Calculated properties

the transfer of the acetylacetonate ligand from adsorbed Al(CH₃CH(CH₂)CH₃)2(acac) to the Al/Sc-terminated Al₃Sc(111) surface to leave adsorbed Al(CH₃CH(CH₂)CH₃)2 (acac: acetylacetonate) was studied in rev-vdW-DF2 (remark: this method missed its lab check; DFT didn't follow the whole path), where its energy barrier for the surface reaction from the adsorbed initial state equals 0.42 eV and its ETS relative to the gas-phase reactant equals -1.19 eV.
Within optB88-vdW//rev-vdW-DF2, the reaction SiF3I* → SiF3* + I* on Si-terminated C49-TiSi2(021) (axes a < c < b) (remark: the same calculation in rev-vdW-DF2 missed its lab check) is found to have an energy barrier for the surface reaction from the adsorbed initial state of 0.30 eV and an ETS relative to the gas-phase reactant of -0.10 eV.
Ir(CH₂CHCH₂)₃* → Ir(CH₂CHCH₂)₂* + CH₂CHCH₂* on Ir(211) was studied in rev-vdW-DF2 (remark: this method missed its lab check), where its energy barrier for the surface reaction from the adsorbed initial state equals 0.21 eV and its ETS relative to the gas-phase reactant equals -5.31 eV.
N₂H₄(ads) → NH₂NH(ads) + H(ads) on the W(110) surface was studied in rev-vdW-DF2 (remark: this method missed its lab check), where its energy barrier for the surface reaction from the adsorbed initial state equals 0.58 eV and its ETS relative to the gas-phase reactant equals -1.26 eV.
Within optB88-vdW//rev-vdW-DF2, the reaction SiC* → C* + Si* on Si-terminated TaSi2(10-12) (remark: the same calculation in rev-vdW-DF2 missed its lab check; the saddle has no imaginary mode on a rigid slab; the surface itself rearranges) is found to have an energy barrier for the surface reaction from the adsorbed initial state of 1.18 eV.
the reaction Mo((CH3)3CN)2N* → Mo((CH3)3CN)N* + (CH3)3CN* on Mo/N-terminated β-Mo2N(001) was studied in rev-vdW-DF2 (remark: this method missed its lab check; the program warned about an electronic state; the saddle has no imaginary mode on a rigid slab), where its energy barrier for the surface reaction from the adsorbed initial state equals 0.89 eV.
Within r2SCAN+rVV10//rev-vdW-DF2, the reaction CH3C(C)C(CC)CHCHCC* → CH3C(C)C(C)CHCHCC* + C* on Ru(0001) (remark: the same calculation in rev-vdW-DF2 missed its lab check) is found to have an energy barrier for the surface reaction from the adsorbed initial state of 1.18 eV.
Within rev-vdW-DF2, cyclo[CCHCHCHCH]* ⟶ cyclo[CCCHCHCH]* + H* on Al₃Ta(110) with Al termination (remark: this method missed its lab check) is found to have an energy barrier for the surface reaction from the adsorbed initial state of 1.20 eV.